Crystal & Theory & Remark & log10 of the backward rate constant in site⁻¹ s⁻¹ at 300 °C and unit coverages \\
\hline
SiCl$_{4}$* dissociation to SiCl$_{3}$* + Cl* at the (111) surface of molybdenum & harmonic transition-state theory on optB88-vdW//rev-vdW-DF2 & the same calculation in rev-vdW-DF2 missed its lab check on barriers; it probably has a faster way to split; no saddle, as the path falls straight to the products; a reactant or product has no intact minimum; further bonds break past the saddle & 2.4 \\